| Compound | Case | Functional | Remark | Result |
|---|---|---|---|---|
| gas-phase reaction BCl2(hfac) → BCl2 + hfac | hfac: hexafluoroacetylacetonato | ωB97M(2)//PBE0-D3(BJ) | not checked against measurements | bond dissociation enthalpy, ΔH_298 540.9 kJ mol⁻¹ |
| the gas-phase reaction NbO(OtBu)3 → NbO(OtBu)2 + OtBu | - | CCSD(T)//PBE0-D3(BJ) | not checked against measurements | bond dissociation enthalpy, ΔH_298 472.2 kJ mol⁻¹ |
| the gas-phase reaction TeCl(NCO) → TeCl + NCO | - | ωB97M(2)//PBE0-D3(BJ) | not checked against measurements; spin-orbit coupling is treated only roughly | bond dissociation enthalpy, ΔH_298 248.4 kJ mol⁻¹ |
| the gas-phase reaction SeCl(OH) → SeCl + OH | - | PBE0-D3(BJ) | not checked against measurements | bond dissociation enthalpy, ΔH_298 265.4 kJ mol⁻¹; ΔS_rxn at 298 K and 1 bar 131 J/(mol K) |
| gas-phase reaction Hf(NMe2)4(NH3) → Hf(NMe2)4 + NH3 | - | ωB97M(2)//PBE0-D3(BJ) | not checked against measurements | bond dissociation enthalpy, ΔH_298 42.8 kJ mol⁻¹ |
| gas-phase reaction GaF2(OH) → GaF(OH) + F | - | CCSD(T)//PBE0-D3(BJ) | not checked against measurements | bond dissociation enthalpy, ΔH_298 515.9 kJ mol⁻¹ |
| gas-phase reaction RuCpMe(CO)2 → RuCpMe(CO) + CO | - | PBE0-D3(BJ) | this method missed its lab check | bond dissociation enthalpy, ΔH_298 223.2 kJ mol⁻¹; ΔS_rxn at 298 K and 1 bar 168 J/(mol K) |
| gas-phase reaction Cu(acac)(NH3) → Cu(acac) + NH3 | acac: acetylacetonato | ωB97M-V//PBE0-D3(BJ) | this method missed its lab check | bond dissociation enthalpy, ΔH_298 111.0 kJ mol⁻¹; Gibbs free energy change of the reaction at 298 K and 1 bar 73 kJ mol⁻¹; Gibbs free energy change of the reaction at 500 K and 1 bar 45 kJ mol⁻¹; Gibbs free energy change of the reaction at 700 K and 1 bar 18 kJ mol⁻¹ |
| gas-phase reaction ScCp2(OH) → ScCp2 + OH | - | ωB97M(2)//PBE0-D3(BJ) | not checked against measurements | bond dissociation enthalpy, ΔH_298 497.3 kJ mol⁻¹ |
| gas-phase reaction In(iPrCp) → In + iPrCp | - | CCSD(T)//PBE0-D3(BJ) | not checked against measurements; spin-orbit coupling is treated only roughly | bond dissociation enthalpy, ΔH_298 306.2 kJ mol⁻¹ |
| gas-phase reaction ReCp(CO)2(N2) → ReCp(CO)2 + N2 | - | PBE0-D3(BJ) | not checked against measurements | bond dissociation enthalpy, ΔH_298 162.5 kJ mol⁻¹; ΔS_rxn at 298 K and 1 bar 148 J/(mol K) |
| gas-phase reaction GeMe(NH2)3 → GeMe(NH2)2 + NH2 | - | ωB97M-V//PBE0-D3(BJ) | not checked against measurements | bond dissociation enthalpy, ΔH_298 366.5 kJ mol⁻¹; Gibbs free energy change of the reaction at 298 K and 1 bar 314 kJ mol⁻¹; Gibbs free energy change of the reaction at 500 K and 1 bar 278 kJ mol⁻¹; Gibbs free energy change of the reaction at 700 K and 1 bar 244 kJ mol⁻¹ |
| gas-phase reaction BiF3 → BiF2 + F | - | r2SCAN-D4//PBE0-D3(BJ) | not checked against measurements | bond dissociation enthalpy, ΔH_298 435.2 kJ mol⁻¹ |
| gas-phase reaction InCl2(OPh) → InCl2 + OPh | - | ωB97M(2)//PBE0-D3(BJ) | not checked against measurements | bond dissociation enthalpy, ΔH_298 226.9 kJ mol⁻¹ |
| the gas-phase reaction SiHCl3 → SiCl3 + H | - | ωB97M(2)//PBE0-D3(BJ) | - | bond dissociation enthalpy, ΔH_298 388.3 kJ mol⁻¹ |
| the gas-phase reaction Hf(OMe)4(NCMe) → Hf(OMe)4 + MeCN | NCMe: acetonitrile | ωB97M-V//PBE0-D3(BJ) | not checked against measurements | bond dissociation enthalpy, ΔH_298 27.6 kJ mol⁻¹; Gibbs free energy change of the reaction at 298 K and 1 bar -9 kJ mol⁻¹; Gibbs free energy change of the reaction at 500 K and 1 bar -36 kJ mol⁻¹; Gibbs free energy change of the reaction at 700 K and 1 bar -62 kJ mol⁻¹ |
| the gas-phase reaction Ge(OMe)4 → Ge(OMe)3 + OMe | - | PBE0-D3(BJ) | not checked against measurements | bond dissociation enthalpy, ΔH_298 352.0 kJ mol⁻¹; ΔS_rxn at 298 K and 1 bar 181 J/(mol K) |
| the gas-phase reaction CoCp(C2H4)2 → CoCp(C2H4) + C2H4 | - | ωB97M(2)//PBE0-D3(BJ) | this method missed its lab check; far from the other functionals | bond dissociation enthalpy, ΔH_298 237.0 kJ mol⁻¹ |
| gas-phase reaction SbEt2 → SbEt + Et | - | ωB97M-V//PBE0-D3(BJ) | - | bond dissociation enthalpy, ΔH_298 210.1 kJ mol⁻¹; Gibbs free energy change of the reaction at 298 K and 1 bar 155 kJ mol⁻¹; Gibbs free energy change of the reaction at 500 K and 1 bar 117 kJ mol⁻¹; Gibbs free energy change of the reaction at 700 K and 1 bar 79 kJ mol⁻¹ |
| gas-phase reaction GaMe2(OEt) → GaMe(OEt) + Me | - | CCSD(T)//PBE0-D3(BJ) | not checked against measurements | bond dissociation enthalpy, ΔH_298 317.1 kJ mol⁻¹ |
| gas-phase reaction SiH3(NsBu2) → SiH2(NsBu2) + H | - | CCSD(T)//PBE0-D3(BJ) | - | bond dissociation enthalpy, ΔH_298 371.9 kJ mol⁻¹ |
| the gas-phase reaction LaCl3(thf) → LaCl3 + THF | thf: tetrahydrofuran | ωB97M(2)//PBE0-D3(BJ) | not checked against measurements | bond dissociation enthalpy, ΔH_298 131.3 kJ mol⁻¹ |
| gas-phase reaction HfHCl3 → HfCl3 + H | - | ωB97M-V//PBE0-D3(BJ) | not checked against measurements | bond dissociation enthalpy, ΔH_298 320.2 kJ mol⁻¹; Gibbs free energy change of the reaction at 298 K and 1 bar 287 kJ mol⁻¹; Gibbs free energy change of the reaction at 500 K and 1 bar 264 kJ mol⁻¹; Gibbs free energy change of the reaction at 700 K and 1 bar 242 kJ mol⁻¹ |
| gas-phase reaction Se(hmds)2 → Se(hmds) + hmds | hmds: bis(trimethylsilyl)amido | PBE0-D3(BJ) | not checked against measurements | bond dissociation enthalpy, ΔH_298 230.8 kJ mol⁻¹; ΔS_rxn at 298 K and 1 bar 249 J/(mol K) |
| gas-phase reaction InCl(NH2)2 → In(NH2)2 + Cl | - | PBE0-D3(BJ) | not checked against measurements | bond dissociation enthalpy, ΔH_298 389.2 kJ mol⁻¹; ΔS_rxn at 298 K and 1 bar 131 J/(mol K) |
| gas-phase reaction Rh(MeCp)(C4H6) → Rh(MeCp) + butadiene | C4H6: butadiene | r2SCAN-D4//PBE0-D3(BJ) | not checked against measurements | bond dissociation enthalpy, ΔH_298 350.1 kJ mol⁻¹ |
| gas-phase reaction YCl2(OMe) → YCl2 + OMe | - | ωB97M-V//PBE0-D3(BJ) | not checked against measurements | bond dissociation enthalpy, ΔH_298 489.6 kJ mol⁻¹; Gibbs free energy change of the reaction at 298 K and 1 bar 449 kJ mol⁻¹; Gibbs free energy change of the reaction at 500 K and 1 bar 418 kJ mol⁻¹; Gibbs free energy change of the reaction at 700 K and 1 bar 387 kJ mol⁻¹ |
| gas-phase reaction WCl5(NMe2) → WCl5 + NMe2 | - | r2SCAN-D4//PBE0-D3(BJ) | not checked against measurements; spin-orbit coupling is treated only roughly | bond dissociation enthalpy, ΔH_298 210.4 kJ mol⁻¹ |
| the gas-phase reaction TaCl4(NEt2) → TaCl4 + NEt2 | - | ωB97M-V//PBE0-D3(BJ) | not checked against measurements | bond dissociation enthalpy, ΔH_298 299.6 kJ mol⁻¹; Gibbs free energy change of the reaction at 298 K and 1 bar 240 kJ mol⁻¹; Gibbs free energy change of the reaction at 500 K and 1 bar 200 kJ mol⁻¹; Gibbs free energy change of the reaction at 700 K and 1 bar 160 kJ mol⁻¹ |
| gas-phase reaction BMe2(OiPr) → BMe2 + OiPr | - | r2SCAN-D4//PBE0-D3(BJ) | not checked against measurements | bond dissociation enthalpy, ΔH_298 539.1 kJ mol⁻¹ |
| gas-phase reaction InH2(CF3) → InH2 + CF3 | - | PBE0-D3(BJ) | not checked against measurements | bond dissociation enthalpy, ΔH_298 249.3 kJ mol⁻¹; ΔS_rxn at 298 K and 1 bar 143 J/(mol K) |
| gas-phase reaction Y(C5Me5)3 → Y(C5Me5)2 + C5Me5 | - | PBE0-D3(BJ) | not checked against measurements | bond dissociation enthalpy, ΔH_298 201.2 kJ mol⁻¹; ΔS_rxn at 298 K and 1 bar 277 J/(mol K) |